r2SCAN predicts that interstitial P in Ni7B3 in P63mc (remark: with one B atom pushed out of its site) has a ΔV on adding one P atom of 15.0 Å^3.
r2SCAN predicts that interstitial P in SrBiO3 in P21/c has a ΔV on adding one P atom of 50.6 Å^3.
r2SCAN predicts that an interstitial phosphorus atom in AlRuO4 (aluminum ruthenium oxide) in P2_1/c, no. 14 has a ΔV on adding one P atom of 14.8 Å^3 and a change in total magnetization of the cell upon insertion of one P atom of 1 Bohr magnetons.
r2SCAN predicts that an interstitial phosphorus atom in Sr2RhO3 (strontium rhodium oxide) in Immm, no. 71 has a ΔV on adding one P atom of 24.2 Å^3 and a change in total magnetization of the cell upon insertion of one P atom of 3.58 Bohr magnetons.
r2SCAN+rVV10 predicts that an interstitial phosphorus atom in ordered In0.125Ga0.875Sb in F-43m, no. 216 has a ΔV on adding one P atom of 38.9 Å^3 and a change in total magnetization of the cell upon insertion of one P atom of 0.00 Bohr magnetons.
r2SCAN gives an interstitial phosphorus atom in A15 Nb3Si in Pm-3n, no. 223 a ΔV on adding one P atom of 18.2 Å^3 and a change in total magnetization of the cell upon insertion of one P atom of 0.00 Bohr magnetons.
r2SCAN gives interstitial P in Y3TaN4 in Cmmm a ΔV on adding one P atom of 31.9 Å^3 and a change in total magnetization of the cell upon insertion of one P atom of 0.00 Bohr magnetons.
r2SCAN predicts that an interstitial phosphorus atom in Nb2Mo2AlC3 (niobium molybdenum aluminum carbide) in P6_3/mmc, no. 194 has a ΔV on adding one P atom of 10.5 Å^3 and a change in total magnetization of the cell upon insertion of one P atom of 0.00 Bohr magnetons.